Computed values

At the PBE level, FeBi₂ScO₆ (R3, no. 146) shows a hole eff. mass (directional harmonic avg.) of 3.344 m₀ and a largest on-site spin moment of 3.951 μ_B.
At the PBE+D3(BJ) level, CdSe2O5 (C2/c) (remark: doubtful) shows a hole eff. mass (directional harmonic avg.) of 1.699 m₀.